First-principles data

According to r²SCAN+rVV10, CuCo(SCN)4 [P2/m] has a cell volume per atom of 15.6 Å3/atom.
At the r2SCAN level, RuO(OH) [Pmn2_1] shows a cell volume per atom of 8.4 Å3/atom.